Simulation summary

An O atom (bonded to 3 In at 2.06 to 2.17 Å) in indium zinc oxide (amorphous, 5 In per 1 Zn) (pristine, quenched model 5) was studied in r²SCAN (remark: such values missed their lab check; a learned potential made the glass), where its ¹⁷O quadrupole coupling constant (C_Q) equals 5.30 MHz and its quadrupolar asymmetry parameter ηQ equals 0.58.
An O atom (bonded to 1 Ga and 2 Zn at 1.84 to 1.95 Å) in gallium zinc oxide (amorphous, 1 Ga per 1 Zn) (pristine, quenched model 5) was studied in r²SCAN (remark: such values missed their lab check; a learned potential made the glass), where its ¹⁷O quadrupole coupling constant (C_Q) equals 5.34 MHz and its quadrupolar asymmetry parameter ηQ equals 0.81.